DFT results

| compound | space group | functional | calculated electronic band gap [eV] |
|---|---|---|---|
| Cs4AuSbCl10 | I4/mmm | HSE | 1.2 |